Relaxed structures from a DFT study of W on Si's site at the C core of the basal 90° Shockley partial in SiC (P63mc)

They can include metastable forms and reference structures, such as a clean host or a free molecule. Learned potentials proposed many of the starting structures, and made any amorphous part.

The defect in the dipole's cell (C448Si447W, charge -1, net moment 1 μB), relaxed in r2SCAN:
896
Lattice="19.5304 -20.1947 -1.4829 17.7455 20.1947 1.5496 0 0 12.3107" pbc="T T T"
C 7.019 -2.971 -0.08
Si 5.326 -2.236 -0.082
C 19.1 -17.971 -0.022
Si 20.902 -17.35 -0.018
C 20.984 -15.452 0.003
C 15.689 -15.424 -0.009
Si 17.464 -14.802 -0.001
Si 22.779 -14.829 0.011
C 17.5 -12.908 0.018
C 22.816 -12.921 0.031
Si 15.737 -12.276 0.016
Si 21.043 -12.288 0.028
C 10.429 -10.415 0.022
C 15.737 -10.397 0.031
C 21.053 -10.391 0.043
Si 13.963 -9.777 0.03
Si 19.273 -9.76 0.041
C 8.649 -7.95 0.007
C 13.942 -7.9 0.045
Si 10.42 -7.35 0.034
C 31.81 -5.316 0.03
Si 6.937 -4.845 -0.035
Si 28.178 -4.574 0.037
C 33.731 -2.811 0
C 28.168 -2.6 0.003
Si 31.965 -2.149 -0.018
Si 26.391 -12.313 0.051
C 26.4 -10.393 0.055
Si 24.62 -9.747 0.052
C 19.251 -7.864 0.056
C 24.616 -7.829 0.065
C 29.972 -7.822 0.053
Si 15.697 -7.258 0.053
Si 21.023 -7.231 0.064
Si 26.399 -7.177 0.067
C 10.414 -5.503 0.051
C 15.648 -5.376 0.074
C 20.97 -5.339 0.082
C 26.383 -5.255 0.08
Si 12.139 -4.807 0.063
Si 17.394 -4.728 0.08
Si 22.738 -4.693 0.092
C 12.088 -2.929 0.091
C 17.285 -2.836 0.101
C 22.623 -2.799 0.121
Si 10.324 -2.346 0.077
Si 15.488 -2.219 0.104
Si 20.796 -2.187 0.111
Si 26.225 -2.075 0.131
C 10.087 -0.497 0.135
C 15.274 -0.334 0.128
C 20.581 -0.304 0.13
Si 18.774 0.322 0.115
Si 13.442 0.275 0.153
Si 24.048 0.369 0.191
C 25.841 -0.22 0.298
C 29.619 -0.194 1.305
C 2.894 -0.322 1.444
Si 4.733 0.275 1.388
Si 31.409 0.386 1.429
Si 18.244 -17.334 1.518
C 23.656 -15.47 1.549
C 18.328 -15.442 1.536
Si 14.834 -14.776 1.532
Si 20.112 -14.814 1.543
Si 7.769 -7.341 1.54
C 7.779 -5.483 1.528
C 4.428 -2.886 1.472
C 30.996 -2.758 1.533
Si 7.824 -2.454 1.523
Si 2.706 -2.215 1.469
Si 34.666 -2.185 1.533
Si 29.207 -2.05 1.502
C 7.798 -0.649 1.484
C 34.872 -0.292 1.497
Si 36.677 0.331 1.513
C 4.934 2.18 1.459
C 31.585 2.275 1.502
Si 6.771 2.787 1.474
Si 33.36 2.882 1.518
Si 28.166 3.021 1.526
C 6.82 4.696 1.516
C 28.179 4.869 1.541
Si 29.949 5.452 1.541
Si 10.43 10.441 1.545
C 15.798 12.31 1.533
C 21.1 12.283 1.54
Si 17.583 12.932 1.532
Si 22.873 12.89 1.54
Si 12.241 12.976 1.53
C 17.641 14.823 1.513
C 22.909 14.764 1.52
Si 14.097 15.486 1.508
Si 19.433 15.452 1.511
C 19.548 17.346 1.484
Si 17.808 17.995 1.482
C 14.857 -12.894 1.551
C 20.152 -12.913 1.563
C 25.487 -12.936 1.586
Si 13.092 -12.27 1.551
Si 18.384 -12.283 1.56
Si 23.712 -12.293 1.576
C 13.088 -10.405 1.565
C 18.389 -10.394 1.576
C 23.725 -10.387 1.588
Si 11.313 -9.803 1.563
Si 16.614 -9.764 1.574
Si 21.943 -9.754 1.585
Si 27.292 -9.746 1.597
C 11.302 -7.942 1.572
C 16.59 -7.875 1.59
C 21.929 -7.85 1.6
C 27.296 -7.816 1.603
Si 13.053 -7.291 1.584
Si 18.353 -7.243 1.597
Si 23.707 -7.209 1.607
Si 29.079 -7.169 1.591
C 13.017 -5.419 1.604
C 18.297 -5.355 1.616
C 23.666 -5.31 1.625
C 29.091 -5.234 1.578
Si 9.542 -4.883 1.579
Si 14.75 -4.748 1.613
Si 20.055 -4.714 1.625
Si 30.923 -4.659 1.566
Si 25.446 -4.645 1.63
C 9.551 -3.033 1.616
C 14.649 -2.858 1.638
C 19.938 -2.821 1.647
Si 12.857 -2.253 1.644
Si 18.129 -2.201 1.642
C 10.503 2.101 1.625
C 15.941 2.202 1.632
C 21.252 2.229 1.638
C 26.431 2.39 1.636
Si 12.3 2.766 1.626
Si 17.702 2.837 1.627
Si 22.988 2.877 1.641
C 12.242 4.676 1.593
C 17.618 4.726 1.604
C 22.923 4.76 1.608
Si 8.633 5.292 1.556
Si 14.022 5.331 1.594
Si 19.381 5.364 1.603
Si 24.665 5.432 1.595
C 8.639 7.227 1.554
C 13.995 7.241 1.574
C 19.341 7.257 1.581
C 24.644 7.301 1.577
C 29.955 7.32 1.559
Si 12.207 7.868 1.567
Si 17.56 7.879 1.576
Si 22.87 7.895 1.579
Si 28.181 7.923 1.562
C 12.208 9.783 1.551
C 17.551 9.77 1.558
C 22.857 9.766 1.564
Si 15.776 10.408 1.552
Si 21.09 10.397 1.558
Si 26.398 10.383 1.566
C 25.352 -2.745 1.667
Si 23.488 -2.157 1.664
C 12.563 -0.378 1.711
C 17.927 -0.316 1.655
C 23.222 -0.279 1.716
Si 10.639 0.189 1.733
Si 16.111 0.308 1.66
Si 21.421 0.338 1.673
Si 26.624 0.545 1.88
Si 28.831 0.549 2.808
Si 7.253 0.24 2.937
Si 5.295 -2.264 3.019
C 5.464 -0.361 2.988
C 32.233 -0.262 2.982
Si 2.051 0.316 2.986
Si 34.032 0.349 3.03
C 7.634 2.117 3.021
C 2.233 2.211 3.004
C 29.008 2.395 3.043
Si 4.051 2.822 3.001
Si 30.767 2.944 3.048
Si 16.776 15.465 3.048
C 16.889 17.362 3.026
C 19.098 -17.971 3.057
Si 20.898 -17.348 3.063
C 20.982 -15.451 3.082
C 15.689 -15.424 3.068
Si 17.464 -14.802 3.077
Si 22.777 -14.828 3.09
C 17.5 -12.908 3.095
C 22.815 -12.92 3.11
Si 15.737 -12.275 3.093
Si 21.043 -12.287 3.106
Si 26.389 -12.312 3.13
C 10.429 -10.415 3.099
C 15.736 -10.396 3.109
C 21.052 -10.391 3.12
C 26.4 -10.393 3.134
Si 13.963 -9.776 3.107
Si 19.273 -9.76 3.118
Si 24.62 -9.747 3.13
C 8.647 -7.95 3.084
C 13.941 -7.899 3.12
C 19.252 -7.864 3.134
C 24.616 -7.829 3.143
C 29.972 -7.823 3.131
Si 10.417 -7.344 3.106
Si 15.696 -7.257 3.129
Si 21.023 -7.231 3.141
Si 26.399 -7.177 3.145
C 10.405 -5.492 3.121
C 15.645 -5.374 3.149
C 31.81 -5.316 3.108
Si 6.917 -4.877 3.07
Si 12.132 -4.806 3.144
Si 28.179 -4.574 3.115
C 6.966 -3.03 3.053
C 33.731 -2.811 3.077
C 28.168 -2.601 3.08
Si 31.965 -2.149 3.059
C 34.203 2.239 3.056
Si 9.524 2.677 3.129
C 9.521 4.622 3.113
C 14.938 4.709 3.138
C 20.278 4.737 3.146
C 25.547 4.832 3.135
C 30.812 4.817 3.075
Si 5.929 5.342 3.05
Si 11.317 5.292 3.122
Si 16.71 5.352 3.138
Si 22.032 5.382 3.142
Si 27.302 5.467 3.091
C 11.311 7.221 3.105
C 16.673 7.251 3.117
C 21.997 7.267 3.121
C 27.296 7.327 3.099
Si 9.531 7.867 3.094
Si 14.886 7.872 3.111
Si 20.221 7.883 3.117
Si 25.521 7.914 3.112
C 9.538 9.792 3.084
C 14.883 9.773 3.093
C 20.207 9.765 3.099
C 25.512 9.773 3.106
Si 13.105 10.418 3.087
Si 18.438 10.403 3.093
Si 23.739 10.388 3.1
C 13.126 12.33 3.072
C 18.455 12.298 3.074
C 23.74 12.26 3.084
Si 14.919 12.945 3.069
Si 20.232 12.918 3.074
C 14.972 14.841 3.051
C 20.284 14.803 3.055
Si 22.067 15.42 3.054
C 20.97 -5.339 3.16
C 26.383 -5.255 3.158
Si 17.392 -4.726 3.157
Si 22.739 -4.693 3.169
C 12.068 -2.922 3.179
C 17.278 -2.834 3.177
C 22.623 -2.799 3.198
Si 10.295 -2.381 3.198
Si 15.478 -2.216 3.178
Si 20.796 -2.187 3.188
Si 26.226 -2.075 3.209
C 15.251 -0.332 3.201
C 20.582 -0.303 3.207
Si 13.407 0.274 3.229
Si 18.775 0.323 3.191
C 13.243 2.17 3.175
C 18.609 2.215 3.17
C 23.869 2.26 3.186
Si 15.017 2.815 3.165
Si 20.359 2.851 3.171
Si 25.571 2.971 3.173
Si 24.049 0.37 3.268
C 9.837 -0.553 3.449
C 25.843 -0.22 3.376
C 8.247 -0.551 4.233
C 29.619 -0.194 4.382
Si 7.868 -2.392 4.542
C 2.871 -0.32 4.54
Si 4.674 0.296 4.521
Si 31.409 0.387 4.506
C 4.912 2.19 4.55
C 17.986 19.89 4.54
Si 18.243 -17.333 4.597
C 23.653 -15.466 4.631
C 18.327 -15.441 4.614
Si 14.834 -14.776 4.61
Si 20.111 -14.813 4.623
C 14.857 -12.894 4.629
C 20.151 -12.912 4.641
Si 13.092 -12.27 4.628
Si 18.384 -12.283 4.638
C 13.088 -10.405 4.641
Si 11.312 -9.802 4.638
C 11.3 -7.94 4.645
Si 7.768 -7.355 4.622
C 7.779 -5.506 4.612
Si 30.923 -4.659 4.644
C 4.41 -2.886 4.562
C 30.996 -2.758 4.611
Si 2.691 -2.217 4.558
Si 34.664 -2.185 4.612
Si 29.207 -2.05 4.579
C 34.869 -0.292 4.577
Si 36.673 0.332 4.596
C 31.585 2.275 4.579
Si 6.754 2.786 4.558
Si 33.36 2.882 4.596
Si 28.167 3.021 4.603
C 6.811 4.691 4.593
C 28.179 4.869 4.619
Si 8.624 5.286 4.638
Si 29.949 5.452 4.618
C 8.636 7.222 4.632
C 29.955 7.32 4.637
Si 12.204 7.863 4.643
Si 28.18 7.923 4.639
C 12.207 9.779 4.627
C 17.551 9.77 4.635
C 22.857 9.765 4.641
Si 10.43 10.44 4.622
Si 15.776 10.407 4.629
Si 21.087 10.394 4.636
Si 26.398 10.383 4.643
C 15.798 12.309 4.611
C 21.095 12.277 4.617
Si 17.583 12.931 4.61
Si 22.866 12.88 4.62
Si 12.241 12.976 4.608
C 22.894 14.747 4.604
C 17.639 14.822 4.591
Si 14.097 15.486 4.586
Si 19.431 15.45 4.59
C 19.543 17.346 4.566
Si 17.802 17.994 4.561
C 25.487 -12.939 4.665
Si 23.712 -12.294 4.654
C 18.389 -10.394 4.653
C 23.725 -10.387 4.666
Si 16.614 -9.764 4.651
Si 21.943 -9.755 4.663
Si 27.292 -9.746 4.675
C 16.59 -7.875 4.666
C 21.929 -7.85 4.678
C 27.296 -7.816 4.681
Si 13.053 -7.293 4.659
Si 18.353 -7.243 4.674
Si 23.707 -7.209 4.684
Si 29.079 -7.169 4.668
C 13.018 -5.421 4.678
C 18.297 -5.355 4.692
C 23.666 -5.31 4.702
C 29.091 -5.234 4.656
Si 9.537 -4.91 4.667
Si 14.751 -4.75 4.689
Si 20.055 -4.714 4.701
Si 25.446 -4.645 4.707
C 9.548 -3.079 4.718
C 14.649 -2.858 4.714
C 19.938 -2.821 4.722
C 25.353 -2.745 4.744
Si 12.859 -2.257 4.726
Si 18.128 -2.201 4.716
Si 23.489 -2.157 4.742
C 17.925 -0.316 4.728
Si 16.107 0.308 4.729
Si 21.423 0.338 4.749
C 10.5 2.087 4.705
C 15.942 2.202 4.706
C 21.253 2.229 4.715
C 26.431 2.39 4.714
Si 12.298 2.765 4.701
Si 17.703 2.837 4.703
Si 22.989 2.877 4.718
C 12.236 4.671 4.67
C 17.618 4.726 4.681
C 22.924 4.761 4.685
Si 14.02 5.329 4.671
Si 19.381 5.365 4.68
Si 24.665 5.432 4.672
C 13.993 7.239 4.651
C 19.341 7.257 4.659
C 24.644 7.301 4.654
Si 17.56 7.879 4.653
Si 22.87 7.895 4.656
C 12.561 -0.377 4.795
C 23.223 -0.279 4.793
Si 10.671 0.185 4.901
Si 26.624 0.545 4.958
Si 7.472 0.212 5.861
Si 28.831 0.549 5.885
C 5.593 -0.359 5.999
C 19.096 -17.969 6.137
Si 20.897 -17.345 6.145
C 15.688 -15.424 6.146
Si 6.931 -4.854 6.133
C 7.002 -2.983 6.093
Si 5.322 -2.256 6.08
Si 31.964 -2.149 6.137
C 32.231 -0.262 6.06
Si 2.045 0.321 6.078
Si 34.029 0.349 6.109
C 7.674 2.112 6.073
C 2.229 2.214 6.088
C 34.202 2.24 6.134
C 29.008 2.395 6.121
Si 4.045 2.83 6.091
Si 30.767 2.944 6.125
Si 5.928 5.338 6.132
C 13.125 12.33 6.149
Si 14.918 12.945 6.146
C 14.972 14.841 6.128
C 20.28 14.802 6.135
Si 22.06 15.416 6.136
Si 16.775 15.465 6.127
C 16.887 17.362 6.106
C 20.981 -15.449 6.161
Si 17.463 -14.802 6.155
Si 22.776 -14.827 6.172
C 17.5 -12.908 6.173
C 22.814 -12.919 6.189
Si 15.737 -12.276 6.171
Si 21.042 -12.287 6.184
Si 26.39 -12.313 6.208
C 10.43 -10.417 6.175
C 15.737 -10.397 6.186
C 21.052 -10.39 6.198
C 26.4 -10.393 6.211
Si 13.963 -9.778 6.183
Si 19.273 -9.76 6.196
Si 24.62 -9.747 6.208
C 8.65 -7.957 6.164
C 13.942 -7.901 6.195
C 19.251 -7.864 6.211
C 24.616 -7.829 6.221
C 29.972 -7.823 6.208
Si 10.42 -7.355 6.186
Si 15.697 -7.258 6.206
Si 21.023 -7.231 6.218
Si 26.399 -7.176 6.223
C 10.412 -5.508 6.202
C 15.648 -5.376 6.224
C 20.97 -5.339 6.237
C 26.383 -5.255 6.236
C 31.81 -5.316 6.186
Si 12.139 -4.818 6.222
Si 17.394 -4.727 6.233
Si 22.739 -4.693 6.247
Si 28.178 -4.574 6.193
C 33.729 -2.811 6.156
C 28.168 -2.6 6.158
C 13.249 2.17 6.247
C 18.611 2.215 6.245
Si 9.543 2.688 6.21
Si 15.021 2.817 6.24
Si 20.36 2.851 6.248
C 9.527 4.627 6.192
C 14.938 4.71 6.215
C 20.279 4.737 6.223
C 25.547 4.832 6.212
C 30.812 4.817 6.152
Si 11.32 5.295 6.202
Si 16.711 5.353 6.214
Si 22.033 5.382 6.22
Si 27.302 5.467 6.168
C 11.312 7.221 6.184
C 16.673 7.252 6.195
C 21.998 7.267 6.198
C 27.296 7.326 6.176
Si 9.531 7.866 6.171
Si 14.885 7.872 6.188
Si 20.221 7.883 6.195
Si 25.521 7.913 6.189
C 9.538 9.791 6.161
C 14.882 9.773 6.17
C 20.207 9.765 6.178
C 25.512 9.772 6.183
Si 13.105 10.417 6.164
Si 18.438 10.403 6.171
Si 23.738 10.384 6.179
C 18.454 12.297 6.152
C 23.738 12.254 6.163
Si 20.231 12.916 6.153
C 12.086 -2.936 6.259
C 17.283 -2.836 6.252
C 22.624 -2.799 6.275
Si 10.319 -2.406 6.283
Si 15.486 -2.218 6.252
Si 20.797 -2.187 6.264
Si 26.226 -2.075 6.286
C 15.264 -0.333 6.273
C 20.584 -0.304 6.281
Si 13.43 0.275 6.304
Si 18.778 0.323 6.264
Si 24.049 0.369 6.346
C 23.868 2.26 6.264
Si 25.571 2.971 6.251
C 25.842 -0.22 6.454
C 9.903 -0.573 6.554
C 8.319 -0.557 7.255
C 29.618 -0.194 7.46
C 4.429 -2.878 7.628
Si 7.895 -2.386 7.609
Si 2.707 -2.215 7.629
C 2.923 -0.319 7.599
Si 4.76 0.289 7.571
Si 31.408 0.387 7.585
C 4.935 2.184 7.618
Si 6.779 2.766 7.627
C 19.538 17.345 7.65
Si 17.799 17.995 7.644
C 17.983 19.891 7.625
Si 18.242 -17.332 7.675
C 23.659 -15.472 7.706
C 18.327 -15.44 7.692
Si 14.834 -14.776 7.688
Si 20.111 -14.812 7.701
C 14.858 -12.894 7.707
C 20.151 -12.912 7.719
C 25.49 -12.943 7.74
Si 13.093 -12.271 7.706
Si 18.384 -12.283 7.716
Si 23.714 -12.296 7.732
C 13.089 -10.406 7.72
C 18.389 -10.394 7.731
C 23.726 -10.388 7.743
Si 11.314 -9.806 7.717
Si 16.614 -9.765 7.729
Si 21.943 -9.755 7.741
C 11.304 -7.947 7.724
C 16.589 -7.876 7.743
Si 7.768 -7.352 7.696
Si 13.056 -7.3 7.736
Si 29.079 -7.169 7.746
C 7.78 -5.5 7.681
C 29.091 -5.234 7.733
Si 9.544 -4.919 7.745
Si 30.922 -4.659 7.722
C 30.995 -2.758 7.689
Si 34.662 -2.185 7.691
Si 29.207 -2.05 7.657
C 34.866 -0.291 7.655
Si 36.669 0.333 7.675
C 31.584 2.275 7.657
Si 33.359 2.882 7.674
Si 28.166 3.021 7.681
C 6.821 4.679 7.665
C 12.242 4.674 7.747
C 28.18 4.869 7.696
Si 8.629 5.288 7.717
Si 14.024 5.332 7.748
Si 24.665 5.431 7.75
Si 29.949 5.451 7.696
C 8.637 7.223 7.71
C 13.995 7.241 7.729
C 19.342 7.257 7.737
C 24.644 7.3 7.732
C 29.955 7.32 7.714
Si 12.206 7.865 7.72
Si 17.56 7.88 7.731
Si 22.87 7.893 7.734
Si 28.181 7.922 7.716
C 12.207 9.781 7.705
C 17.551 9.77 7.713
C 22.856 9.764 7.72
Si 10.43 10.44 7.699
Si 15.776 10.408 7.706
Si 21.089 10.395 7.713
Si 26.399 10.378 7.722
C 15.798 12.309 7.688
C 21.098 12.28 7.695
Si 17.582 12.931 7.688
Si 22.871 12.885 7.697
Si 12.241 12.976 7.685
C 17.638 14.822 7.67
C 22.904 14.758 7.679
Si 19.428 15.45 7.67
Si 14.096 15.485 7.664
Si 27.292 -9.745 7.753
C 21.929 -7.85 7.755
C 27.296 -7.816 7.758
Si 18.353 -7.243 7.751
Si 23.707 -7.209 7.762
C 13.026 -5.431 7.754
C 18.298 -5.356 7.769
C 23.666 -5.31 7.78
Si 14.757 -4.754 7.766
Si 20.056 -4.714 7.778
Si 25.445 -4.645 7.785
C 9.565 -3.092 7.796
C 14.667 -2.863 7.789
C 19.941 -2.822 7.799
C 25.352 -2.745 7.822
Si 12.884 -2.264 7.802
Si 18.133 -2.202 7.792
Si 23.488 -2.157 7.819
C 17.937 -0.317 7.8
Si 16.128 0.309 7.799
Si 21.421 0.338 7.827
C 10.519 2.08 7.781
C 15.948 2.203 7.78
C 21.252 2.229 7.793
C 26.431 2.39 7.792
Si 12.309 2.767 7.778
Si 17.706 2.838 7.779
Si 22.988 2.877 7.796
C 17.62 4.727 7.757
C 22.923 4.76 7.763
Si 19.382 5.365 7.757
C 12.611 -0.38 7.866
C 23.221 -0.279 7.87
Si 10.737 0.167 7.987
Si 26.624 0.545 8.036
Si 7.521 0.202 8.931
Si 28.831 0.549 8.964
C 5.639 -0.365 9.076
C 32.23 -0.262 9.138
Si 2.067 0.319 9.142
C 19.1 -17.97 9.211
Si 20.902 -17.348 9.218
C 20.984 -15.451 9.237
C 15.688 -15.424 9.224
Si 17.463 -14.802 9.233
Si 22.78 -14.83 9.246
Si 15.737 -12.276 9.249
C 8.65 -7.955 9.239
Si 6.934 -4.855 9.205
C 7.007 -2.989 9.154
C 33.729 -2.812 9.234
C 28.168 -2.6 9.236
Si 5.335 -2.255 9.156
Si 31.963 -2.149 9.216
Si 34.028 0.349 9.187
C 7.696 2.105 9.155
C 2.238 2.213 9.159
C 34.201 2.24 9.212
C 29.008 2.395 9.199
Si 4.061 2.82 9.166
Si 30.767 2.944 9.203
C 30.812 4.817 9.23
Si 5.935 5.33 9.207
Si 27.302 5.467 9.246
Si 9.533 7.868 9.249
C 9.538 9.793 9.239
C 14.883 9.774 9.247
Si 13.106 10.419 9.241
Si 18.438 10.403 9.249
C 13.125 12.331 9.226
C 18.456 12.298 9.23
C 23.739 12.255 9.24
Si 14.919 12.945 9.224
Si 20.233 12.918 9.23
C 14.971 14.841 9.206
C 20.285 14.804 9.211
Si 22.068 15.421 9.211
Si 16.774 15.465 9.205
C 16.884 17.361 9.185
C 17.499 -12.908 9.251
C 22.816 -12.921 9.265
Si 21.043 -12.287 9.261
Si 26.391 -12.313 9.284
C 10.43 -10.416 9.254
C 15.737 -10.397 9.264
C 21.053 -10.391 9.276
C 26.4 -10.393 9.288
Si 13.964 -9.778 9.262
Si 19.273 -9.76 9.274
Si 24.62 -9.747 9.286
C 13.943 -7.902 9.276
C 19.251 -7.864 9.289
C 24.616 -7.829 9.298
C 29.972 -7.822 9.286
Si 10.423 -7.358 9.263
Si 15.698 -7.259 9.285
Si 21.023 -7.231 9.296
Si 26.399 -7.176 9.3
C 10.42 -5.515 9.279
C 15.65 -5.378 9.303
C 20.97 -5.339 9.315
C 26.383 -5.255 9.313
C 31.81 -5.316 9.264
Si 12.151 -4.828 9.298
Si 17.397 -4.729 9.311
Si 22.738 -4.693 9.325
Si 28.178 -4.574 9.27
C 12.119 -2.955 9.329
C 17.291 -2.838 9.33
Si 10.363 -2.426 9.347
Si 15.498 -2.22 9.33
Si 20.796 -2.187 9.343
C 15.302 -0.334 9.34
Si 18.776 0.322 9.345
C 13.266 2.175 9.32
C 18.609 2.215 9.325
C 23.868 2.26 9.342
Si 9.564 2.695 9.284
Si 15.03 2.822 9.316
Si 20.359 2.851 9.327
Si 25.57 2.971 9.328
C 9.536 4.633 9.266
C 14.945 4.714 9.291
C 20.279 4.737 9.301
C 25.547 4.832 9.29
Si 11.327 5.301 9.279
Si 16.715 5.355 9.291
Si 22.032 5.381 9.298
C 11.315 7.226 9.261
C 16.675 7.254 9.272
C 21.998 7.266 9.277
C 27.296 7.326 9.254
Si 14.888 7.875 9.265
Si 20.221 7.883 9.273
Si 25.521 7.912 9.268
C 20.207 9.766 9.255
C 25.512 9.77 9.262
Si 23.738 10.385 9.256
C 22.623 -2.799 9.353
Si 26.225 -2.075 9.364
C 20.582 -0.304 9.361
Si 13.491 0.279 9.363
Si 24.048 0.369 9.424
C 25.841 -0.22 9.532
C 10.009 -0.603 9.578
C 8.488 -0.624 10.213
C 29.618 -0.194 10.538
C 4.432 -2.884 10.698
Si 7.92 -2.391 10.655
Si 2.713 -2.211 10.7
Si 29.207 -2.05 10.735
C 2.92 -0.319 10.661
C 34.872 -0.291 10.73
Si 4.785 0.279 10.66
Si 36.678 0.332 10.747
Si 31.408 0.387 10.663
C 4.944 2.179 10.695
C 31.584 2.275 10.735
Si 6.786 2.752 10.718
C 6.829 4.678 10.741
C 17.64 14.823 10.747
Si 14.096 15.486 10.742
Si 19.432 15.452 10.746
C 19.546 17.346 10.72
Si 17.805 17.996 10.717
C 17.994 19.891 10.691
Si 18.244 -17.334 10.751
C 23.66 -15.473 10.781
C 18.328 -15.441 10.769
Si 14.833 -14.776 10.766
Si 20.112 -14.814 10.777
C 14.857 -12.894 10.785
C 20.152 -12.913 10.796
C 25.49 -12.942 10.816
Si 13.092 -12.271 10.784
Si 18.384 -12.283 10.793
Si 23.715 -12.296 10.808
C 13.089 -10.405 10.798
C 18.389 -10.394 10.809
C 23.726 -10.388 10.821
Si 11.314 -9.804 10.797
Si 16.614 -9.765 10.807
Si 21.943 -9.755 10.819
Si 27.292 -9.745 10.83
C 11.303 -7.944 10.806
C 16.589 -7.876 10.822
C 21.929 -7.85 10.833
C 27.296 -7.816 10.836
Si 7.768 -7.349 10.772
Si 13.056 -7.297 10.818
Si 18.353 -7.243 10.83
Si 23.707 -7.209 10.84
Si 29.079 -7.169 10.824
C 7.783 -5.498 10.755
C 13.026 -5.428 10.838
C 18.298 -5.356 10.849
C 29.091 -5.234 10.811
Si 9.55 -4.919 10.818
Si 14.759 -4.754 10.846
Si 30.922 -4.659 10.799
C 30.995 -2.758 10.767
Si 34.665 -2.185 10.766
C 10.546 2.105 10.84
Si 12.323 2.784 10.849
Si 33.359 2.882 10.752
Si 28.166 3.021 10.759
C 12.254 4.687 10.823
C 17.619 4.727 10.836
C 22.923 4.76 10.841
C 28.179 4.869 10.774
Si 8.636 5.292 10.792
Si 14.03 5.338 10.825
Si 19.382 5.365 10.836
Si 24.665 5.431 10.828
Si 29.949 5.452 10.774
C 8.64 7.227 10.786
C 13.999 7.246 10.806
C 19.342 7.257 10.815
C 24.644 7.3 10.81
C 29.955 7.32 10.792
Si 12.21 7.871 10.798
Si 17.561 7.88 10.809
Si 22.87 7.894 10.812
Si 28.181 7.922 10.795
C 12.209 9.784 10.782
C 17.551 9.771 10.791
C 22.857 9.764 10.797
Si 10.431 10.441 10.777
Si 15.777 10.408 10.784
Si 21.089 10.396 10.791
Si 26.398 10.38 10.799
C 15.798 12.31 10.766
C 21.099 12.281 10.772
Si 17.583 12.932 10.765
Si 22.871 12.886 10.774
Si 12.241 12.976 10.763
C 22.907 14.757 10.754
C 23.666 -5.31 10.858
Si 20.056 -4.714 10.857
Si 25.445 -4.645 10.863
C 9.581 -3.104 10.853
C 14.675 -2.865 10.869
C 19.94 -2.822 10.879
C 25.352 -2.745 10.9
Si 12.897 -2.262 10.873
Si 18.131 -2.202 10.874
Si 23.488 -2.157 10.898
C 12.697 -0.376 10.901
C 17.932 -0.317 10.886
C 23.221 -0.279 10.949
Si 16.119 0.308 10.889
Si 21.421 0.338 10.906
C 15.944 2.202 10.863
C 21.251 2.229 10.871
C 26.431 2.39 10.87
Si 17.704 2.837 10.86
Si 22.988 2.877 10.874
Si 10.877 0.194 10.974
Si 26.624 0.545 11.114
Si 28.831 0.549 12.041
C 5.556 -0.382 12.163
C 32.232 -0.262 12.215
W 7.953 0.152 12.152
Si 2.069 0.314 12.21
C 2.239 2.21 12.234
Si 4.061 2.817 12.236
Si 34.032 0.349 12.263
C 7.736 2.217 12.272
C 34.203 2.24 12.289
C 29.008 2.396 12.276
Si 30.767 2.944 12.281
C 9.557 4.662 12.341
C 30.812 4.817 12.308
Si 5.936 5.332 12.281
Si 27.302 5.467 12.324
C 11.321 7.235 12.338
C 27.296 7.327 12.332
Si 9.535 7.869 12.326
Si 14.887 7.875 12.344
Si 25.521 7.913 12.345
C 9.539 9.794 12.317
C 14.883 9.774 12.326
C 20.208 9.766 12.333
C 25.512 9.773 12.339
Si 13.106 10.419 12.32
Si 18.438 10.404 12.327
Si 23.738 10.386 12.334
C 13.126 12.331 12.305
C 18.456 12.298 12.308
C 23.74 12.257 12.317
Si 14.919 12.945 12.302
Si 20.234 12.918 12.307
C 14.972 14.841 12.284
C 20.286 14.804 12.288
Si 22.069 15.424 12.284
Si 16.776 15.465 12.282
C 16.888 17.362 12.259
C 13.249 2.172 12.407
C 18.609 2.215 12.404
C 23.868 2.26 12.419
Si 9.581 2.727 12.357
Si 15.021 2.817 12.398
Si 20.359 2.851 12.405
Si 25.57 2.971 12.406
C 14.941 4.712 12.371
C 20.278 4.737 12.379
C 25.547 4.832 12.368
Si 11.336 5.315 12.355
Si 16.712 5.353 12.371
Si 22.032 5.382 12.376
C 16.674 7.252 12.35
C 21.997 7.267 12.354
Si 20.221 7.883 12.351
C 17.995 19.89 13.767
